DFT results

PBEsol predicts that KMg4P3 [R-3m] has a compression modulus of 42 GPa.
PBEsol gives Pt3NiRu4P4 [P-43m] a compression modulus of 256 GPa.
PBEsol gives CuCo2VTa2 [C2/m] a compression modulus of 241 GPa.
PET-OMAD-S (machine-learned potential) predicts that ordered Sc0.6Al0.4N [I4/mmm] has a compression modulus of 211 GPa.